Formula  Symmetry  System  Method  Remark  Result
Rb2HfCl4Br2  I4/mmm  -  AM05  doubtful  hole mass (harmonic mean over directions) 1.412 m_e
HfMoNi6  #187  -  HSE06  -  elastic constant C33 389.6 GPa; elastic constant C44 71.28 GPa; Poisson's ratio (Hill average) 0.308; longitudinal speed of sound in a polycrystal 5.697 km/s; transverse speed of sound in a polycrystal 3.000 km/s; elastic Debye temperature 436.2 K
NbTi2Ru3  #123  -  PET-OMAD-S (machine-learned potential)  -  formation energy -0.56 eV per atom
LiScNiSi  #216  (001) biaxial strain, ε_∥ = +2.4%, ε_⊥ = 0  rev-vdW-DF2  -  lowest optical phonon at the zone centre (negative if imaginary) 186.7 cm⁻¹